r²SCAN+rVV10 gives amorphous Sn0.37In0.34Ga0.29O1.685 (remark: a learned potential made the glass) a density of 6.409 g/cc, a Young's modulus of elasticity of 123 GPa, a cation coordination number (mean) of 5.51, an avg. bond length of 2.058 Å and a ΔEf of -1.83 eV atom⁻¹.
r²SCAN with HSE06's shift gives amorphous Zr0.35Mg0.26La0.24Hf0.15O1.62 (remark: a learned potential made the glass) a calculated Tauc gap of 5.40 eV and a n (λ = 633 nm) of 2.033.
r²SCAN with HSE06's shift predicts that amorphous Sn33Zn30Al23Hf14 oxide (remark: a learned potential made the glass) has a n (λ = 633 nm) of 1.961.
r²SCAN with HSE06's shift predicts that amorphous As22S22Se6Te50 (remark: a learned potential made the glass) has a n (λ = 1550 nm) of 3.952.
r²SCAN+rVV10 predicts that amorphous As8Ge47Se45 (remark: a learned potential made the glass) has a density of 4.786 g/cc, a Young's modulus of elasticity of 32.1 GPa, an average atomic coordination of 3.02, an avg. bond length of 2.465 Å and a ΔEf of -0.0916 eV atom⁻¹.
r²SCAN predicts that amorphous Co71Si11Ta18 (remark: a learned potential made the glass) has a density of 10.65 g/cc, an average atomic coordination of 12.5, an avg. bond length of 2.582 Å and a ΔEf of -0.0589 eV atom⁻¹.
r²SCAN predicts that amorphous N18Ni50Si6W26 (remark: a learned potential made the glass) has a density of 11.59 g/cc, an average atomic coordination of 10.3, an avg. bond length of 2.508 Å and a ΔEf of -0.0144 eV atom⁻¹.
r²SCAN with HSE06's shift predicts that amorphous Si0.59Ba0.2Al0.13Zr0.08O1.735 (remark: a learned potential made the glass) has a calculated Tauc gap of 5.92 eV and a n (λ = 633 nm) of 1.618.
r²SCAN+rVV10 gives amorphous Zr56Hf23La13Si8 oxide (remark: a learned potential made the glass) a density of 6.231 g/cc, a Young's modulus of elasticity of 128 GPa, a cation coordination number (mean) of 6.27, an avg. bond length of 2.150 Å and a ΔEf of -3.64 eV atom⁻¹.
r²SCAN predicts that amorphous Ti0.8Sr0.13Zr0.07O1.87 (remark: a learned potential made the glass) has a low-frequency dielectric constant of 27.3.
r²SCAN gives amorphous Hf0.64La0.18Ba0.11Al0.07O1.765 (remark: a learned potential made the glass) a low-frequency dielectric constant of 18.1.
r²SCAN gives amorphous Hf0.64Sr0.22Sc0.14OxNy (N/(N+O) = 0.18) (remark: a learned potential made the glass) a low-frequency dielectric constant of 17.4.
r²SCAN with HSE06's shift predicts that amorphous Hf0.86Y0.14OxNy (N/(N+O) = 0.22) (remark: a learned potential made the glass) has a calculated Tauc gap of 3.88 eV and a n (λ = 633 nm) of 2.255.
a learned potential predicts that amorphous Si0.635Mg0.365O1.635 has a density of 2.481 g/cc, a number density of 74.46 atoms/nm³ and a mean coordination number (CN) of cations of 4.241.
r²SCAN with HSE06's shift gives amorphous Zr0.64Hf0.16Al0.12Si0.08OxNy (N/(N+O) = 0.29) (remark: a learned potential made the glass) a calculated Tauc gap of 3.61 eV and a n (λ = 633 nm) of 2.318.
r²SCAN with HSE06's shift gives amorphous Hf58Si22Zr20 oxide (remark: a learned potential made the glass) a calculated Tauc gap of 5.45 eV and a n (λ = 633 nm) of 1.992.
r²SCAN gives amorphous Hf0.79Sr0.12Al0.09O1.835 (remark: a learned potential made the glass) a low-frequency dielectric constant of 17.5.
r²SCAN with HSE06's shift gives amorphous Ge21Se35Sn6Te38 (remark: a learned potential made the glass) a n (λ = 1550 nm) of 3.522.
r²SCAN predicts that amorphous Ge31Se33Te36 (remark: a learned potential made the glass) has a low-frequency dielectric constant of 17.3.
r²SCAN+rVV10 predicts that amorphous As50Ge17Se33 (remark: a learned potential made the glass) has a density of 4.592 g/cc, a Young's modulus of elasticity of 23.4 GPa, an average atomic coordination of 2.84, an avg. bond length of 2.450 Å and a ΔEf of -0.0140 eV atom⁻¹.
r²SCAN with HSE06's shift gives amorphous Ta0.68Si0.2Te0.12O2.34 (remark: a learned potential made the glass) a calculated Tauc gap of 4.62 eV and a n (λ = 633 nm) of 1.964.
r²SCAN+rVV10 gives amorphous Hf0.79Al0.21OxNy (N/(N+O) = 0.07) (remark: a learned potential made the glass) a density of 8.529 g/cc, a Young's modulus of elasticity of 151 GPa, a cation coordination number (mean) of 5.99, an avg. bond length of 2.061 Å and a ΔEf of -3.47 eV atom⁻¹.
r²SCAN gives amorphous Si54B35Y11 oxide (remark: a learned potential made the glass) a low-frequency dielectric constant of 4.74.
r²SCAN predicts that amorphous B12Co80Si8 (remark: a learned potential made the glass) has a density of 8.189 g/cc, an average atomic coordination of 12.2, an avg. bond length of 2.439 Å and a ΔEf of 0.00690 eV atom⁻¹.